Computed values

Calculations on an ultrathin sheet of Bi1 S3 Sb1 in C2/m, #12 (2 layers) with PBE+D3(BJ) yield an electron affinity (EA) of 5.16 eV.
Calculations on a sheet of In3AlGa2Se3Te3 with DFT-PBEsol (remark: doubtful) yield an electron affinity (EA) of 4.41 eV.
Calculations on the (11-20) surface of YAlO3 in R-3c (7.9 Å film) with DFT (LDA) yield an electron affinity (EA) of 2.75 eV.
With DFT (LDA), we obtain for the (11-20) surface of wurtzite InAs in P63mc (8.7 Å film) an electron affinity (EA) of 4.27 eV. In experiments on InAs (cubic, F-43m), the electron affinity is 4.9 eV.
Calculations on a sheet of WMoO6 in Pmn21 (2 layers) with rVV10 yield an electron affinity (EA) of 7.55 eV.
Calculations on the ordered Ge0.5Si0.5O2(001) surface in P21, #4 (21.4 Å film) with DFT (LDA) yield an electron affinity (EA) of 5.94 eV.
With DFT-PBEsol, we obtain for the hexagonal diamond elemental tin(0001) surface in P63/mmc, #194 (15.1 Å film, hydrogen-capped) an electron affinity (EA) of 4.39 eV.
Calculations on neutral indium on the lutetium site (InLu) in a sheet of As1 Cl1 In1 Lu1 (36-atom cell) with HSE06+D4 yield an electron affinity (EA) of 4.42 eV.
Calculations on the N4 Na1 Sc1 Zn4(100) surface in P2/m, #10 (17.3 Å film) with DFT-PBEsol yield an electron affinity (EA) of 2.94 eV.
Calculations on the (11-20) facet of akimotoite (magnesium metasilicate) (7.1 Å film) with HSEsol yield an electron affinity (EA) of 2.50 eV.
Calculations on the ordered Sn0.5Ge0.5O2(001) surface in P-421m, #113 (18.3 Å film) with RPBE+D3 yield an electron affinity (EA) of 5.41 eV.
With r2SCAN+D3(BJ), we obtain for a sheet of Hf4ZrSe10 in C2/m (1 layer) an electron affinity (EA) of 5.00 eV.